Simulation summary

Cs2LiIrH6 (Fm-3m, #225) / r2SCAN meta-GGA / calculated density 4.96 g/cm^3 / energy relative to competing phases 191 meV atom⁻¹ / atomisation energy per atom 2.74 eV per atom
Li2CoIn (F-43m, #216), spin-paired calculation / r2SCAN meta-GGA / calculated density 5.41 g/cm^3 / atomisation energy per atom 2.49 eV per atom / density of states at the Fermi energy 0.558 per eV per atom